r2SCAN+rVV10 predicts that trigonal CaEuSnCl6 (space group P3m1) has a ¹¹⁹Sn quadrupole splitting of 0.04 mm/s.